crystal; space group; system; theory; remark; result
amorphous In-Ga-Zn oxide (In:Ga:Zn = 1:1:2); -; "O atom (bonded to 1 In and 3 Zn; 3.42 Å from the defect) at an O vacancy holding one H (charge +1; as H on metal; the missing O was bonded to 1 In, 1 Ga and 2 Zn; nearest metals In at 2.0 Å, Zn at 2.3 Å, Zn at 2.4 Å, Ga at 2.7 Å and Zn at 3.5 Å)"; r²SCAN; "such values missed their lab check; a learned potential made the glass; includes a lasting rearrangement of the glass"; "¹⁷O NMR quadrupolar coupling parameter C_Q -3.18 MHz; quadrupolar asymmetry 0.52"
wurtzite gallium nitride; -; Ti replacing Ga, charge 0, spin 1/2, about Cs symmetry, nucleus: Ti with 4 N at 1.99 to 2.04 Å, part of the defect and with the most spin; r²SCAN on HSE06 geometries; "transition-metal guests' couplings missed their lab check; the orbital term is left out, and may be large; in a test radical the isotropic part was over 25% off the all-electron value"; ⁴⁷Ti anisotropic hyperfine coupling b (A∥ = a + 2b) 14.4 MHz
1T-SnS2 (monolayer, free-standing), defect: Sn adatom; -; -; dielectric-dependent range-separated hybrid r²SCAN; "depends on the cell's size; such values missed their lab check"; "(0/+) thermodynamic transition level above the valence band edge 2.23 eV; (0/+) thermodynamic transition level below the conduction band edge 1.35 eV; CTL (+1/0) w.r.t. vacuum -5.79 eV"
gas-phase dissociative ionization e⁻ + GeH2Me2 → GeHMe2⁺ + H + 2 e⁻; -; -; ωB97M-V//ωB97X-D3(BJ); not checked against measurements; thermochemical reaction threshold ΔE(0 K) 10.28 eV
isolated neutral Pd–Xe diatomic system; -; lowest-energy spin-unrestricted solution found; scalar-relativistic Hartree-Fock; unlike r2SCAN's; "Nα − Nβ at R = 0.6 Å 4; Nα − Nβ at R = 0.7 Å 2; Nα − Nβ at R = 0.9 Å 2"
amorphous-phase InGaZnO4; -; "In atom (neighbours O at 2.05, 2.06, 2.06 and 2.07 Å; H at 1.98 Å; nearest metal Zn at 2.98 Å; 1.98 Å from the defect) at interstitial H (charge 0; as H on metal; nearest metals Zn at 1.6 Å, In at 2.0 Å, Zn at 2.5 Å, Zn at 2.7 Å and Ga at 3.0 Å)"; LAK on r²SCAN geometries; "a learned potential made the glass; the structure isn't a minimum in HSE06; this form is never the stable one in HSE06"; "l = 0 component of the spin population in the atom's PAW augmentation sphere -0.007 electrons; α minus β p-electron population in the atom's PAW sphere -0.005 electrons; d contribution to the atomic spin moment inside the PAW sphere 0.019 electrons"
β-Si3N4; P63/m; Hg on Si's site, in its lowest form at each charge; DD-r²SCAN; not checked against measurements; "(-/0) thermodynamic transition level above the valence band edge 1.48 eV; linear pressure coefficient of ε(0/-1) − E_VBM -5 meV/GPa; d(EC − ET)/dp, 0/-1 level 19 meV/GPa"
Ir; Fm-3m; Mo on Ir's site at the 1/2⟨110⟩ edge dislocation, Burgers vector 1/2⟨110⟩, line along ⟨112⟩, glide plane (111), one defect per 9.4 Å of line; r²SCAN on PBEsol geometries; this method missed its lab check in other metals; defect–dislocation interaction energy, with attraction counted as positive 0.44 eV
clean W(110) surface; -; C atom (bonded to 2 H and C, and to 3 W of the surface) of intact adsorbed (2,4-dimethylpentadienyl)(ethylcyclopentadienyl)ruthenium, surface coverage 0.88 nm⁻²; RPBE ΔSCF on r²SCAN+rVV10 geometries; "not checked against measurements; partly dissociated, with a bond stretched by over 18%"; core-level C 1s binding-energy shift (relative to C bonded to 2 H, C and Ru in gaseous Ru(EtCp)(dmpd), after adding the adsorbate-free surface's work function) 0.47 eV
Al(CH3)3 on Mo(110) with 7.1 preadsorbed CH3 per nm²; -; in-plane cell area 1.12 nm²; r²SCAN+rVV10//rev-vdW-DF2; the same calculation in rev-vdW-DF2 missed its lab check on clean surfaces; adsorption energy E_ads (negative = bound) -0.66 eV
Al0.83Sc0.17N (wurtzite), Y content 4.17% of cation sites; -; σ = 0, Al38Sc8Y2N48 SQS (one configuration), lowest path found for P reversal of 48 f.u., no constraint on the path; r²SCAN+rVV10; -; "transition-state cell volume normalized per cation site 22.80 Å3; c/a ratio at the transition state 1.576; calculated band gap (at the transition state) 3.57 eV"
Ti on the Si sublattice at the (011) twin in C54 TiSi2; -; 0.88 solute atoms nm⁻², cell setting with a shortest and c longest; r²SCAN; not checked against measurements; segregation energy from the same sort of site in bulk TiSi2 (negative if bound) at the most stable site -0.08 eV